ordered In0.75Ga0.25Te0.5Se0.5 in P3m1, no. 156 (biaxially strained by -2.4% in the (0001) plane) was studied in r2SCAN+rVV10, where its average volume per atom equals 30.2 Å3/atom.

ZnInAlO4 in Imma, no. 74 was studied in DFT-PBEsol, where its average volume per atom equals 11.1 Å3/atom.

Within DFT-PBEsol, Li8GeO6 in P63cm, no. 185 ([1-100] axis strained uniaxially by +1%) is found to have an average transverse strain of -0.244 %.

A free-standing 2D crystal of Sb2SeTe2 (under an in-plane biaxial strain of +1.5%) was studied in PBE+D3, where its strain-induced change in total energy equals 3.513 meV/atom and its mean normal membrane stress (tension positive) equals 1.187 N/m.

Within SevenNet-l3i5+D3(BJ) (machine-learned potential), LiGaO2 in P4/mmm, no. 123 ([001] axis strained uniaxially by +1.6%) (remark: without LO-TO splitting) is found to have a highest-frequency Γ mode without LO–TO splitting of 593 1/cm.

ordered PbCdS1.5Se0.5 in P3m1, no. 156 was studied in HSE06@PBE, where its calculated minimum direct energy gap equals 2.092 eV.

Within PBE+U, MgNi5O8 in F-43m is found to have a net spin moment of 0.14 μ_B/atom.

Within DFT-PBEsol, ZrPtGe2Si2 in C2, no. 5 is found to have an average volume per atom of 16.1 Å3/atom.

ordered MoS0.25Se1.75 in P3m1, no. 156 was studied in GFN1-xTB (tight binding) (remark: doubtful: it relaxed to a cell whose proportions differ from the given one's by over 8%), where its electron effective mass m* equals 0.89 m₀.

cubic Na3SbS4 was studied in DFT (LDA), where its incompressibility equals 30 GPa.

Within EAM (force field), Co3Ni4Cu in P3m1, no. 156 (biaxially strained by -3% in the (10-10) plane) is found to have a strain-induced change in total energy of 18.30 meV/atom and an average in-plane stress (tensile positive) of -8.995 GPa.

ordered HgSe0.5Te0.5 in R3m, no. 160 ([0001] axis strained uniaxially by -1%) was studied in DFT-PBE, where its unit-cell parameter a equals 4.584 Å, its c-axis lattice parameter equals 22.13 Å, its density equals 7.519 g/cm3, its ⟨dNN⟩ equals 2.749 Å, its shortest Se–X distance (X in the first shell) equals 2.699 Å and its largest Se–ligand distance in the first coordination shell equals 2.766 Å.